Calculated properties

At the DD-r²SCAN level, phosphorus at the hafnium position (P_Hf) in monoclinic hafnium oxide (ground-state configuration in each charge state) (remark: not checked against measurements) shows a relaxation volume (charge +1, Fermi level at the valence band top) of 3.7 Å³, a relaxation volume (charge +1, Fermi level at the conduction band bottom) of 4.9 Å³, a slope of the formation energy with tensile biaxial strain in the (001) plane (charge +1, Fermi level at the valence band top) of 39 meV/% and a slope of the formation energy with tensile strain under uniaxial stress along [100] (charge +1, Fermi level at the valence band top) of -43 meV/%.

According to DD-r²SCAN, the boron–oxygen complex (B_C–O_C) in 4H-silicon carbide (ground-state configuration in each charge state) (remark: not checked against measurements) has a relaxation volume (charge +1, Fermi level at the valence band top) of 3.7 Å³, a relaxation volume (charge +1, Fermi level at the conduction band bottom) of 4.2 Å³, a slope of the formation energy with tensile biaxial strain in the (001) plane (charge +1, Fermi level at the valence band top) of -100 meV/%, a slope of the formation energy with tensile strain under uniaxial stress along [100] (charge +1, Fermi level at the valence band top, minimum over orientations) of -44 meV/% and a slope of the formation energy with tensile strain under uniaxial stress along [100] (charge +1, Fermi level at the valence band top, maximum over orientations) of -32 meV/%.

At the DD-r²SCAN level, an interstitial cobalt atom (Co_i) in c-silicon (ground-state configuration in each charge state) shows a relaxation volume (charge +1, Fermi level at the valence band top) of 3.6 Å³, a relaxation volume (charge +1, Fermi level at the conduction band bottom) of 0.9 Å³, a slope of the formation energy with tensile biaxial strain in the (001) plane (charge +1, Fermi level at the valence band top) of -28 meV/% and a slope of the formation energy with tensile strain under uniaxial stress along [110] (charge +1, Fermi level at the valence band top) of -13 meV/%.